## ruthenium monoaluminide (No. 221), Ag_{Ru}
LAK + defect scattering theory results
remark: not checked against measurements
dρ_0/dc (c → 0): 3.85 μΩ cm per at.%

## YF₃(010), reaction Y* + 3 F* + 3 H2(g) → Y vacancy + YH3(g) + 3 HF(g) at a top Y atom (originally bonded to 8 F), 1.66 nm² surface cell
rev-vdW-DF2//r2SCAN+rVV10 results
remark: r2SCAN+rVV10 missed its lab check on which materials etch
ΔE_rxn per atom removed (overall reaction): 13.00 eV

## the reaction Al(MeCp)* → Al* + (MeCp)* on Al/Sc-terminated Al3Sc(111)
harmonic transition-state theory on optB88-vdW//rev-vdW-DF2 results
remark: the same calculation in rev-vdW-DF2 missed its lab check on barriers; DFT didn't follow the whole path
log10(k1/s⁻¹), forward step, T = 200 °C: 8.6
log10(k1/s⁻¹), forward step, T = 300 °C: 9.1
log10(k1/s⁻¹), forward step, T = 400 °C: 9.5
log₁₀(k_−1/s⁻¹), reverse step, per site with θ = 1 for each reacting adsorbate, T = 300 °C: 5.8
base-10 logarithm of the reactive sticking coefficient at 300 °C: 0.0

## the gas-phase reaction SiF3I → SiF3 + I
optB88-vdW//PBE0-D3(BJ) results
ΔrH(298 K): 307.6 kJ/mol

## zircon (ZrSiO₄), V_{Si}, charge -1, spin 1/2, about C1 symmetry, nucleus: O with 1 Si at 1.63 Å and 2 Zr at 2.17 to 2.23 Å, 2.67 Å from the atom with the most spin
DD-PBE0 on HSE06 geometries results
remark: the state is in doubt
¹⁷O Fermi contact term: -6.66 MHz
anisotropic ¹⁷O hyperfine coupling constant b (A∥ = a + 2b): -3.21 MHz
electric quadrupole interaction constant eQV_zz/h of O-17: -2.58 MHz
net unpaired spin inside the atomic Voronoi polyhedron: 0.016 electrons

## Ca-doped polar orthorhombic Hf₀.₅Zr₀.₅O₂ (Pca2₁) with Ca on 3.12% of cation sites and charge-compensating vacancies on 1.56% of O sites, (001)-oriented film at -1% epitaxial strain, biaxial, one Zr₁₆Hf₁₅CaO₆₃ special quasirandom structure, uniform switching through the t-phase
HSE06 on r2SCAN+rVV10 geometries results
remark: not checked against measurements
ferroelectric switching energy barrier: 47.4 meV per formula unit

## a-In–Ga–Zn–O with cation ratio In:Ga:Zn = 3:2:1, O atom (bonded to 1 In and 2 Ga; 3.61 Å from the defect) at interstitial H (charge +1; as a hydroxyl; nearest metals Zn at 2.4 Å, Ga at 2.5 Å, In at 2.6 Å, In at 2.9 Å and Ga at 3.0 Å)
r²SCAN results
remark: such values missed their lab check; a learned potential made the glass
¹⁷O NMR quadrupolar coupling parameter C_Q: 3.64 MHz
quadrupolar asymmetry parameter ηQ: 0.30

## gas-phase dissociation Zn(iPr)2⁻ → Zn(iPr) + iPr⁻
ωB97M-V//ωB97X-D3(BJ) results
remark: not checked against measurements; the ion is at best metastable
energy change on dissociation at 0 K: 2.43 eV